Simulation summary

Within transition-state theory on r²SCAN+rVV10, the reaction Hf(NMe2)4 → Hf(NMe2)3* + NMe2* (Hf(NMe2)4 = tetrakis(dimethylamido)hafnium) at a full inhibitor layer of butanethiol (bound by BuSH → C4H9S* + ½ H2; 6.5 per nm²), less one molecule per cell, on bare NiAl(110) (0.92 nm² cell, gas at 10 Pa) (remark: not checked against measurements; a lower path may exist; a product has no bond to the surface, and might desorb; a surface atom is drawn up, over an unknown barrier; an inhibitor lifts off the surface, over an unknown barrier; an unconfirmed saddle; includes a rearrangement of the surface; the inhibitors move aside, over an unknown barrier; the reference layer relaxed to a lower form; with estimated vibrations) is found to have a decadic logarithm of the reverse reaction rate constant, k in s⁻¹, at 250 °C of 10.0.
The reaction Ru(tmm)(CO)3 → Ru(tmm)(CO)2* + CO* (Ru(tmm)(CO)3 = tricarbonyl(trimethylenemethane)ruthenium) at a full inhibitor layer of imidazole (bound by imidazole → C3H3N2* + ½ H2; 4.4 per nm²) on pristine Ru(0001) (in-plane cell area 1.57 nm²) was studied in r²SCAN+rVV10 (remark: not checked against measurements; the inhibitors move aside, over an unknown barrier), where its reaction energy to the adsorbed products, relative to the separated reactants equals -0.42 eV.
The reaction [C4H9S]* + Ru(tmm)(CO)3 → [C4H9S]Ru(tmm)(CO)2* + CO (Ru(tmm)(CO)3 = tricarbonyl(trimethylenemethane)ruthenium) at a full inhibitor layer of butanethiol (bound by BuSH → C4H9S* + ½ H2; 5.0 per nm²), less one molecule per cell, on Mo(110) surface covered by half a monolayer of oxygen on triply coordinated sites in a (2×1) pattern (in-plane cell area 1.82 nm²) was studied in optB88-vdW//r²SCAN+rVV10 (remark: not checked against measurements; a higher saddle may lie on the way; an unconfirmed saddle; the reference layer relaxed to a lower form), where its TS energy relative to separated reactants equals 1.53 eV and its energy barrier with respect to the adsorbed state equals 2.15 eV.
Within r²SCAN+rVV10, the reaction [C4H3S]* + HfCp(NMe2)3 → NMe2* + [C4H3S]Hf(C5H5)(NMe2)2* (HfCp(NMe2)3 = (cyclopentadienyl)tris(dimethylamido)hafnium) at a full inhibitor layer of thiophene (bound by thiophene → C4H3S* + ½ H2; 4.7 per nm²) on pristine Cu(111) (in-plane cell area 1.48 nm²) (remark: not checked against measurements; a structure isn't fully relaxed; from a constrained structure, not a true saddle) is found to have a TS energy relative to separated reactants of 3.39 eV and an energy barrier with respect to the adsorbed state of 4.08 eV.
Within rev-vdW-DF2//r²SCAN+rVV10, the reaction [C4H9S]* + MoOF4 → F* + [C4H9S]MoOF3* at a full inhibitor layer of butanethiol (bound by BuSH → C4H9S* + ½ H2; 6.1 per nm²) on bare W(110) (1.48 nm² cell) (remark: not checked against measurements) is found to have a reaction energy to the adsorbed products, relative to the separated reactants of -0.90 eV.
The reaction O-H* + Hf(NMe2)4 → O-Hf(NMe2)3* + HNMe2 (Hf(NMe2)4 = tetrakis(dimethylamido)hafnium) at a full inhibitor layer of bis(dimethylamino)dimethylsilane (bound by SiMe2(NMe2)2 + H* → SiC4H12N* + C2H7N; 1.9 per nm²), less one molecule per cell, on amorphous-like RuO$_2$ layer on Ru(0001) with 3.8 surface OH per nm² (modelling Ru's native oxide) (in-plane cell area 1.57 nm²) was studied in optB88-vdW//r²SCAN+rVV10 (remark: not checked against measurements; its electronic state is in doubt; one patch of a glass that a learned potential made), where its reaction energy including product desorption, relative to the separated reactants equals -2.44 eV.
The reaction C6H15Si* + H2 → C6H16Si + H* at a full inhibitor layer of butyl(dimethylamino)dimethylsilane (bound by SiMe2(nBu)(NMe2) + H* → SiC6H15* + C2H7N; 2.1 per nm²) on amorphous SiO$_2$ surface bearing 4.1 OH groups per nm² (in-plane cell area 1.45 nm²) was studied in r²SCAN+rVV10 (remark: one patch of a glass that a learned potential made; the slab has a lower form), where its r(H–O) for the bond formed, product structure equals 0.96 Å.
Within HSE06-D3(BJ)//r²SCAN+rVV10, H2 adsorbed on amorphous TiO$_2$ with 4.1 OH per nm², functionalized through O-H* + Ru(dmpd)2 → O-Ru(dmpd)* + Hdmpd, dmpd = dimethylpentadienyl (in-plane cell area 1.46 nm²) (remark: not checked against measurements; one patch of a glass that a learned potential made; the precursor's own reaction is doubtful) is found to have an adsorption energy for molecular (undissociated) adsorption, negative if favourable of -0.54 eV.